Calculated properties

## TaFe4Hg (F-43m)
AM05 results
near-Fermi-level density of states (DOS, window half-width ≈ 0.2 eV): 0.709 states/eV per atom
spin polarisation near the Fermi level: 9.72 %
highest spin moment of any atom: 1.883 μB

## monoclinic CdMg4S6Sn (#10), on the lattice of Mg4CdZnS6
DFT-PBEsol results
directional harmonic mean hole mass ⟨1/mh*⟩⁻¹: 0.484 mₑ

## h-BN (P63/mmc), -4.5% biaxial strain in the (0001) plane
DFT (LDA) results
ΔE vs. the undeformed cell: 145.5 meV atom⁻¹
mean in-plane stress (negative in compression): -65.79 GPa

## Ti4N3 (I4/mmm), at 10 GPa
LAK results
cell volume per atom: 10.7 Å^3/atom

## monoclinic Ag2Ni2W (#12)
DFT-r2SCAN results
remark: doubtful
unit cell dimension b: 3.312 Å

## tetragonal Ba2Fe2O5 (#123), spins parallel
DFT-PBEsol results
computed band gap: 0.00 eV

## hexagonal CsS2Sc (#194)
DFT-r2SCAN results
bulk modulus B: 50 GPa

## orthorhombic CdCu2Se4Si (#40)
DFT-r2SCAN results
cell volume per atom: 22.9 Å^3/atom

## trigonal F9NiTi2 (#164)
DFT-HSE06 results
net magnetization: 0.25 Bohr magnetons per atom

## hexagonal AgNiSn2U2 (#187)
DFT-PBEsol results
near-Fermi-level density of states (DOS, window half-width ≈ 0.2 eV): 1.506 states/eV per atom
spin polarisation near the Fermi level: 41.89 %
highest spin moment of any atom: 1.861 μB

## CoPdAu2Sn4 (C2/m), -2.4% biaxial strain in the (100) plane
DFT-PBEsol results
near-Fermi-level density of states (DOS, window half-width ≈ 0.2 eV): 0.538 states/eV per atom
ΔE vs. the undeformed cell: 13.03 meV atom⁻¹
mean in-plane stress (negative in compression): -4.064 GPa

## trigonal Cd5HgS5Te (#156), at 8 GPa
PBE0 results
remark: doubtful: the result may owe much to the strain of another method's geometry
computed band gap: 1.19 eV